DFT results

When an As–F defect pair (As_Si–F_C) in 4H-SiC (4H polytype, charge +1, spin 1/2, on the hexagonal site of Si and the quasi-cubic site of C, about C1 symmetry, nucleus: C with 4 Si at 1.87 to 1.89 Å, 4.62 Å from the atom with the most spin) is calculated with HSE06, the principal ¹³C hyperfine coupling constant of smallest magnitude is 20.4 MHz, the principal ¹³C hyperfine coupling constant of intermediate magnitude is 20.5 MHz, the largest-magnitude principal value of the ¹³C hyperfine tensor is 23.7 MHz and the part of the ¹³C hyperfine constant a_iso due to core-electron spin polarization is -0.47 MHz.
When a substitutional Mn atom in carbon (Fd-3m) (charge 0, spin 1/2, about D2d symmetry, nucleus: C with 4 C at 1.54 to 1.55 Å, 2.96 Å from the atom with the most spin, mean of 8 alike) is calculated with HSE06, the principal ¹³C hyperfine coupling constant of smallest magnitude is 0.35 MHz, the principal ¹³C hyperfine coupling constant of intermediate magnitude is -2.00 MHz, the largest-magnitude principal value of the ¹³C hyperfine tensor is -2.29 MHz and the part of the ¹³C hyperfine constant a_iso due to core-electron spin polarization is 0.20 MHz.
When a C–Cu defect pair (C_O–Cu_i) in α-quartz SiO2 (charge +2, spin 1/2, about C1 symmetry, nucleus: C with 2 Si at 1.84 to 1.85 Å and 1 Cu at 2.11 Å, part of the defect and with the most spin) is calculated with HSE06 (remark: may be spin-contaminated), the principal ¹³C hyperfine coupling constant of smallest magnitude is -25.3 MHz, the principal ¹³C hyperfine coupling constant of intermediate magnitude is 97.8 MHz, the largest-magnitude principal value of the ¹³C hyperfine tensor is 211 MHz and the part of the ¹³C hyperfine constant a_iso due to core-electron spin polarization is -135 MHz.
We ran HSE06 on a C–Si defect pair (C_O–Si_Zr) in monoclinic ZrO2 (P21/c) (charge +1, spin 1/2, on the O site with 4 Zr at a mean 2.21 Å, about C1 symmetry, nucleus: C with 1 O at 1.43 Å, 1 Si at 1.86 Å and 2 Zr at 2.38 to 2.79 Å, part of the defect and with the most spin) (remark: this charge is never the stable one) and found that its principal ¹³C hyperfine coupling constant of smallest magnitude is 30.8 MHz, its principal ¹³C hyperfine coupling constant of intermediate magnitude is 36.1 MHz, its largest-magnitude principal value of the ¹³C hyperfine tensor is 236 MHz and its part of the ¹³C hyperfine constant a_iso due to core-electron spin polarization is -78.0 MHz.
We ran HSE06 on a C–Cu defect pair (C_O–Cu_i) in monoclinic HfO2 (P21/c) (charge 0, spin 1/2, on the O site with 4 Hf at a mean 2.20 Å, about C1 symmetry, nucleus: C with 1 Cu at 1.87 Å and 4 Hf at 2.20 to 2.33 Å, part of the defect and with the most spin) and found that its principal ¹³C hyperfine coupling constant of smallest magnitude is -14.8 MHz, its principal ¹³C hyperfine coupling constant of intermediate magnitude is -15.7 MHz, its largest-magnitude principal value of the ¹³C hyperfine tensor is 145 MHz and its part of the ¹³C hyperfine constant a_iso due to core-electron spin polarization is -61.8 MHz.
We ran HSE06 on C on O's site next to La on Hf's site in HfZrO4 (Pc) (polar orthorhombic phase, Hf and Zr in alternate (001) planes, charge 0, spin 1/2, on the O site with 2 Hf and 2 Zr at a mean 2.19 Å, about C1 symmetry, nucleus: C with 1 O at 1.40 Å, 2 Zr at 2.15 to 2.59 Å, 1 Hf at 2.17 Å and 1 La at 2.58 Å, part of the defect and with the most spin) (remark: this charge is never the stable one) and found that its principal ¹³C hyperfine coupling constant of smallest magnitude is -16.3 MHz, its principal ¹³C hyperfine coupling constant of intermediate magnitude is -21.4 MHz, its largest-magnitude principal value of the ¹³C hyperfine tensor is 147 MHz and its part of the ¹³C hyperfine constant a_iso due to core-electron spin polarization is -62.7 MHz.
We ran HSE06 on a C–C defect pair (C_O–C_O) in alpha-Al2O3 (charge -1, spin 1/2, about C1 symmetry, nucleus: C with 1 C at 1.59 Å and 4 Al at 1.92 to 2.13 Å, part of the defect, 1.59 Å from the atom with the most spin) and found that its principal ¹³C hyperfine coupling constant of smallest magnitude is -16.0 MHz, its principal ¹³C hyperfine coupling constant of intermediate magnitude is -17.4 MHz, its largest-magnitude principal value of the ¹³C hyperfine tensor is 41.2 MHz and its part of the ¹³C hyperfine constant a_iso due to core-electron spin polarization is -20.2 MHz.